First-principles data

Formula & Space group & Case & Theory & Result \\
\hline
MgLaCoAl2 & P4/mmm, no. 123 & substitutional Ni on the Co site, sublattice concentration 1/8 & GGA-PBEsol & DOS near E_F (about ±0.4 eV) 0.438 states/eV per atom \\
ZrAg3S4 & P-43m, no. 215 & - & MVS & DOS near E_F (about ±0.4 eV) 0.703 states/eV per atom \\
MnPd9Ag2 & P4/mmm, no. 123 & - & r²SCAN & DOS near E_F (about ±0.4 eV) 0.777 states/eV per atom; spin polarization around the Fermi energy -12.91 %; highest spin moment of any atom 4.259 μB \\
ZrInSeS & R3m & - & HSE12 & DOS near E_F (about ±0.4 eV) 0.361 states/eV per atom \\